Calculated properties

## CaH2O2, 2D sheet
LDA+U results
calculated band gap: 3.76 eV

## HfMo2TiO8 in Pm, at 8 GPa
DFT-PBEsol results
average volume per atom: 10.9 Å3/atom

## tetragonal SnTi2PbO6 in #123, at 1.5 gigapascals
DFT-PBEsol results
remark: doubtful
electron band mass: 0.64 m_e

## trigonal Zn2CdMgO4 in #156, -2.25% equibiaxial strain in (0001), other strain components zero
HSE06@PBE results
calculated smallest direct gap: 1.921 eV

## Sc2In2Al3N7 in R3m, +1.5% biaxial strain in the (0001) plane
DFT-PBEsol results
hole conductivity effective mass (directional harmonic mean): 0.644 m_e
E(ε) − E(0): 7.041 meV/atom
average in-plane normal stress (+ tensile, − compressive): 7.303 GPa

## Pb4Hg4S7Se in Cm
DFT-PBEsol results
remark: doubtful
hole conductivity effective mass (directional harmonic mean): 0.581 m_e

## orthorhombic Hf2InKSe6 in #38, at 4 gigapascals
DFT-PBEsol results
cell length a: 9.879 Å
length of lattice vector b: 7.474 Å
cell parameter along the c axis: 7.047 Å
D_calc: 6.285 g/cm³
mean nearest-neighbour distance: 2.650 Å

## TaW2Mo2C5 in P-6m2
DFT-r2SCAN results
electronic density of states near the Fermi level (within about 0.4 eV): 0.283 states/eV per atom
relative energy vs. the P3m1 ordering with 7% heteroatomic pairs: 0.094 meV/atom